First-principles data

Calculations on the F_N-B_Ga associate in gallium nitride (GaN) (q = +1, S = 1/2, approximately C1 symmetry) with DD-PBE0 on HSE06 geometries (remark: this charge is never the stable one) yield a summed spin population Σρ(B) of 0.01 electrons, a summed spin population Σρ(F) of 0.12 electrons, a summed spin population Σρ(Ga) of 0.51 electrons and a summed spin population Σρ(N) of 0.36 electrons.
With PBEsol on HSE06 geometries, we obtain for the V_N-C_N associate in cubic boron nitride (spin-1/2 center with charge -1, near-Cs symmetry) a summed spin population Σρ(B) of 0.83 electrons, a summed spin population Σρ(C) of 0.00 electrons and a summed spin population Σρ(N) of 0.16 electrons.